First-principles data

LaMgGe (P4/nmm), (112) surface by DFT (r2SCAN) → surface energy γ 0.91 J/m2
Ta<sub>2</sub>Ru<sub>2</sub>SnTe(100) (I-42d, #122) by DFT (r2SCAN) (remark: may be polar) → surface energy γ 2.17 J/m2
ScTiN(021) (Cmmm, #65) by DFT (r2SCAN) → surface energy γ 1.83 J/m2
Hg<sub>2</sub>ScIn<sub>3</sub>Sn<sub>2</sub>S<sub>12</sub>(10-1) (C2/m, #12) by r2SCAN+rVV10 → surface energy γ 0.50 J/m2
Tc<sub>3</sub>Co(001) (Pmm2, #25) by DFT (r2SCAN) → surface energy γ 2.58 J/m2
Zr<sub>2</sub>ON<sub>2</sub>(013) (Fddd, #70) by DFT (r2SCAN) → surface energy γ 1.21 J/m2
Ag<sub>3</sub>TaTe<sub>4</sub>(110) (I-42m, #121) by DFT (r2SCAN) → surface energy γ 0.18 J/m2
As<sub>2</sub>SeS<sub>2</sub>(401) (C2/m, #12) by r2SCAN+rVV10 → surface energy γ 0.20 J/m2
Zn2PtO4 (Cm), (001) surface by DFT (r2SCAN) → surface energy γ 1.45 J/m2
RhIr3P2 (I41md), (110) surface by DFT (r2SCAN) → surface energy γ 1.97 J/m2
olivine Mg<sub>2</sub>GeO<sub>4</sub>(100) by r2SCAN+rVV10 → surface energy γ 1.34 J/m2
karrooite (MgTi<sub>2</sub>O<sub>5</sub>) (Cmcm, #63), (011) surface plane by DFT (PBEsol) → surface energy γ 0.97 J/m2
CsK<sub>2</sub>B<sub>6</sub>O<sub>10</sub>Br(001) (Cm, #8) by DFT (r2SCAN) (remark: may be polar) → surface energy γ 0.57 J/m2
In<sub>3</sub>AsSe<sub>3</sub>(001) (Pmn2<sub>1</sub>, #31) by r2SCAN+rVV10 → surface energy γ 0.59 J/m2
Ba2InSb2F (P42/mcm), (100) surface by r2SCAN+rVV10 → surface energy γ 0.55 J/m2
Mg<sub>23</sub>GeN<sub>16</sub>(011) (P1, #1) by DFT (r2SCAN) → surface energy γ 1.30 J/m2
ScRhTe(20-21) (P6<sub>3</sub>mc, #186) by DFT (r2SCAN) → surface energy γ 1.00 J/m2
K<sub>2</sub>Zr<sub>3</sub>Pd<sub>9</sub>P<sub>7</sub>(12-31) (P-6, #174) by r2SCAN+rVV10 → surface energy γ 1.28 J/m2
NbMoAs2S4 (P21/c), (001) surface by DFT (PBEsol) → surface energy γ 0.06 J/m2
Ta2O5 (C2/c), (110) surface by DFT (r2SCAN) → surface energy γ 0.49 J/m2
Ni<sub>16</sub>Ge<sub>14</sub>BAs(101) (Pm, #6), no spin by DFT (r2SCAN) → surface energy γ 1.42 J/m2
AgBi<sub>3</sub>(112) (Imm2, #44) by r2SCAN+rVV10 (remark: perhaps lowered by a distortion) → surface energy γ 0.49 J/m2
CaInPTe(21-30) (P6<sub>3</sub>mc, #186) by r2SCAN+rVV10 → surface energy γ 0.52 J/m2
tetragonal scheelite BiVO4 (I41/a), (001) surface by DFT (r2SCAN) → surface energy γ 0.43 J/m2